- Mg at the Σ9 (221)[1-10] symmetric tilt boundary in face-centred cubic Ir, on Ir sites, solute coverage 1.13 atoms/nm²: r²SCAN + Landauer transport (remark: this method missed its lab check on pure metals' clean boundaries; may not be converged) change in specific resistance relative to the clean grain boundary 0.082 fΩ m², specific resistance 0.716 fΩ m², average probability of electron reflection 58.3 %, Landauer conductance per unit cross-sectional area 0.8147 ×10¹⁵ S/m²
- N at the symmetric Σ5 (310)[001] tilt GB in W (bcc), interstitial segregant, 6.3 atoms/nm² of boundary: PBEsol + Landauer transport (remark: the same calculation in r2SCAN missed its lab check on pure metals' clean boundaries; the solute changed the boundary's structure; may not be converged) change in specific resistance relative to the clean grain boundary 0.44 fΩ m², specific resistance 1.46 fΩ m², average probability of electron reflection 58.2 %, Landauer conductance per unit cross-sectional area 0.3973 ×10¹⁵ S/m²